Compound	Space group	System	Method	Remark	Result
LaRu2Ga2B	P4/mmm	Cd substituting for Ga, 1 in 8	HSE06	-	N(E) within ~0.4 eV of EF 0.272 states/eV per atom
AlGa4InSb6	No. 3	neutral Sb monovacancy (next to 4 Ga), 24-atom cell, from the pure elements	PET-OMat-S (machine-learned potential)	-	E_f 2.4 eV
Ba5Bi2P	No. 2	Pb on the Bi site, 1 in 8	r²SCAN	-	N(E) within ~0.4 eV of EF 0.511 states/eV per atom
Ag2CuZn3	No. 65	(010)-oriented surface, 6.3 Å film	HSE06	doubtful: it includes the strain energy of another functional's geometry	surface energy γ 1.1 J m⁻²
CoHfMoTi	No. 216	-	MACE-MPA-0 (machine-learned potential)	without LO-TO splitting	top zone-centre optical mode 208 cm⁻¹
BiSc2Sn3	No. 141	neutral Sc self-interstitial, 24-atom cell, from the pure elements	MACE-MPA-0 (machine-learned potential)	-	E_f 1.9 eV
C5Ca4FeMn2	No. 12	-	r²SCAN	-	N(E) within ~0.4 eV of EF 0.409 states/eV per atom; degree of spin polarisation around EF -58.83 %; maximum local spin moment 3.087 μ_B
PdAuAgCu	P4mm	-	GGA-PBEsol	-	min. optical phonon freq. at Γ (imag. as negative) 86.50 cm⁻¹
As2BIn2P	No. 44	neutral antisite As on the P sublattice, 30-atom cell	HSE06	-	N(E) within ~0.4 eV of EF 0.018 states/eV per atom
Sr2PdO4	Pbam	(010) surface, 9.8 Å film	GGA-PBEsol	-	ionization energy 3.8 eV
Ru2Sn3Ti3	No. 189	-	GGA-PBEsol	-	elastic modulus C33 253.2 GPa; elastic modulus C44 64.28 GPa; νH 0.300; aggregate compressional wave velocity VP 5.271 km/s; transverse sound velocity vt of the polycrystalline aggregate 2.817 km/s; Debye temperature ΘD from the average sound velocity 361.7 K
BaLaNbO6Zn	No. 1	S on the O site (site 3 of 6), 1 in 24	HSE06	-	lattice parameter a 5.811 Å; b lattice parameter 5.835 Å; c-axis length 5.776 Å; ⟨d⟩ from the doped site to its 2 NNs 2.364 Å; relative change in mean atomic volume 3.988 %
AlFrGe	No. 129	-	PET-MAD-S 1.6 (machine-learned potential)	doubtful: it relaxed to a cell whose proportions differ from the given one's by over 8%	elastic modulus C11 46.90 GPa; elastic modulus C12 0.48 GPa; elastic modulus C13 2.91 GPa; elastic modulus C33 15.62 GPa; elastic modulus C44 -1.70 GPa
Ga4Mg2Zn3	No. 69	(110)-oriented surface, 6.6 Å film	HISS	doubtful: the cells may differ in a second way, such as a distortion that only some of them made, so their differences needn't come from the stated change	electron work function 4.2 eV
GeO8Ti2Zr	No. 35	(100)-oriented surface, 9.7 Å film	GGA-PBEsol	-	EA 6.2 eV
AlLiSe2	No. 122	-	HSE06	-	volume per atom 23 Å³/atom